[DFT-r2SCAN] copper dialuminide [I4/mcm, no. 140], vacancy-mediated migration of bismuth, substituting for Al, as a complex with a vacant Al site: magnetic moment of Bi at the transition state = 0 Bohr magnetons, V_rel (saddle point) = 15.5 Å³, minimum Bi-Cu distance at the transition state = 2.71 Å, minimum Bi-Al distance at the transition state = 2.82 Å